Simulation summary

potassium-doped ZrO$_{2}$ in the polar Pca2_1 phase, K on 6.25% of cation sites with compensating V_O on 4.69% of O sites, 0 GPa, Zr$_{30}$K$_{2}$O$_{61}$ quasirandom supercell, single configuration
functional: r2SCAN+rVV10
remark: a more distorted form of the stress-free polar phase is lower
Bader charge of K (average): 0.82 e
Bader charge of Zr (average): 2.67 e
Bader charge of O (average): -1.34 e